Computed values

HSE06 predicts that Be2ZnCdSe4 in Pc, monoclinic has a lowest optical phonon at the zone centre (negative if imaginary) of 54.77 cm⁻¹.
HSE06 gives ZnGeO3 in Amm2, orthorhombic a volume of 14.4 Å³/atom.